DFT results

We ran LDA on HgBa2Ca2Mn3O8 (space group P4/mmm) and found that its heat of formation is -2.47 eV/atom.
When double perovskite Ca2MnReO6 is calculated with PBE+U, the cell volume per atom is 12.3 A^3/atom.